{"compound": "Ga impurity at the bcc-Mo Σ13(510)[001] STGB", "system": "solute on the Mo site 1.3 Å away from the interface plane, boundary area of 0.76 nm² per solute atom", "method": "r2SCAN", "remark": "this method missed its lab check", "E_seg relative to a substitutional site in bulk Mo (negative if bound) [eV]": -0.67}